DFT (r2SCAN) predicts that Sc₂Co (I4/mcm, tetragonal) has a shear modulus μ of 12.1 GPa, a Young's modulus of 34.5 GPa, a Poisson's coefficient ν of 0.42, a density of 4.40 g/cm^3, a bulk modulus of elasticity of 74.5 GPa and a universal anisotropy index A^U of 20.

DFT (r2SCAN) gives Zr2PdSb3 (P-4m2) a shear modulus μ of 38.2 GPa, a Young's modulus of 102 GPa, a Poisson's coefficient ν of 0.34, a density of 8.04 g/cm^3, a bulk modulus of elasticity of 106 GPa and a universal anisotropy index A^U of 1.4.

r²SCAN+rVV10 predicts that Y₂SbSe (Pmmn, orthorhombic) has a shear modulus μ of 44.4 GPa, a Young's modulus of 111 GPa, a Poisson's coefficient ν of 0.25, a density of 5.91 g/cm^3, a bulk modulus of elasticity of 74.0 GPa and a universal anisotropy index A^U of 1.4.

DFT (r2SCAN) gives Mg₂ZnGa (P4/mmm, tetragonal) a shear modulus μ of 13.8 GPa, a Young's modulus of 38.2 GPa, a Poisson's coefficient ν of 0.38, a density of 4.24 g/cm^3, a bulk modulus of elasticity of 55.2 GPa and a universal anisotropy index A^U of 22.

r²SCAN+U predicts that Sr₇Mn₄O₁₃ (P2₁/c, monoclinic) has a shear modulus μ of 53.6 GPa, a Young's modulus of 135 GPa, a Poisson's coefficient ν of 0.25, a density of 5.11 g/cm^3, a bulk modulus of elasticity of 89.3 GPa and a universal anisotropy index A^U of 0.23.

DFT (r2SCAN) gives CaMgAu6 (Pmm2) a shear modulus μ of 24.4 GPa, a Young's modulus of 67.8 GPa, a Poisson's coefficient ν of 0.39, a density of 14 g/cm^3, a bulk modulus of elasticity of 102 GPa and a universal anisotropy index A^U of 0.28.

DFT (r2SCAN) gives La₃Al₄Ge₂ (C2/m, monoclinic) a shear modulus μ of 55.1 GPa, a Young's modulus of 132 GPa, a Poisson's coefficient ν of 0.20, a density of 5.09 g/cm^3, a bulk modulus of elasticity of 70.0 GPa and a universal anisotropy index A^U of 0.27.

DFT (r2SCAN) gives La₂MgNbO₆ (R3̄, rhombohedral) a shear modulus μ of 72.1 GPa, a Young's modulus of 188 GPa, a Poisson's coefficient ν of 0.30, a density of 6.40 g/cm^3, a bulk modulus of elasticity of 159 GPa and a universal anisotropy index A^U of 0.26.

DFT (r2SCAN) predicts that WMoPt₂ (Pmm2, orthorhombic) has a shear modulus μ of 155 GPa, a Young's modulus of 398 GPa, a Poisson's coefficient ν of 0.29, a density of 18.3 g/cm^3, a bulk modulus of elasticity of 309 GPa and a universal anisotropy index A^U of 0.21.

DFT (r2SCAN) gives MoZn₅ (Cmmm, orthorhombic) a shear modulus μ of 67.4 GPa, a Young's modulus of 172 GPa, a Poisson's coefficient ν of 0.28, a density of 8.33 g/cm^3, a bulk modulus of elasticity of 130 GPa and a universal anisotropy index A^U of 0.54.

DFT (r2SCAN) predicts that KInS2 (R-3m) has a shear modulus μ of 26.7 GPa, a Young's modulus of 68.1 GPa, a Poisson's coefficient ν of 0.27, a density of 3.77 g/cm^3, a bulk modulus of elasticity of 50.1 GPa and a universal anisotropy index A^U of 0.17.

r²SCAN+rVV10 predicts that SrAu₂BiSb (P2₁/m, monoclinic) has a shear modulus μ of 21.2 GPa, a Young's modulus of 57.5 GPa, a Poisson's coefficient ν of 0.36, a density of 10.2 g/cm^3, a bulk modulus of elasticity of 68.1 GPa and a universal anisotropy index A^U of 0.49.

DFT (r2SCAN) predicts that Ba3Zn4Al2 (C2/m) has a shear modulus μ of 16.8 GPa, a Young's modulus of 43.4 GPa, a Poisson's coefficient ν of 0.29, a density of 4.78 g/cm^3, a bulk modulus of elasticity of 34.0 GPa and a universal anisotropy index A^U of 1.5.

DFT (r2SCAN) gives CuAl₃Se₅ (P1, triclinic) a shear modulus μ of 27.6 GPa, a Young's modulus of 68.8 GPa, a Poisson's coefficient ν of 0.25, a density of 4.25 g/cm^3, a bulk modulus of elasticity of 45.5 GPa and a universal anisotropy index A^U of 0.82.

DFT (r2SCAN) gives FePd6Bi (P4/mmm) a shear modulus μ of 51.0 GPa, a Young's modulus of 138 GPa, a Poisson's coefficient ν of 0.36, a density of 11.9 g/cm^3, a bulk modulus of elasticity of 160 GPa and a universal anisotropy index A^U of 0.34.

DFT (r2SCAN) predicts that TaPd₆Te (P4/mmm, tetragonal) has a shear modulus μ of 41.4 GPa, a Young's modulus of 114 GPa, a Poisson's coefficient ν of 0.38, a density of 12.2 g/cm^3, a bulk modulus of elasticity of 156 GPa and a universal anisotropy index A^U of 1.5.